Computed values

Crystal; Space group; System; Theory; Total energy per atom referenced to zero strain [meV atom⁻¹]; Average in-plane stress (tensile positive) [GPa]
monoclinic GeSi₂; C2/m; ε_biax = -4.5% in the (001) plane; PBEsol; 58.83; -10.29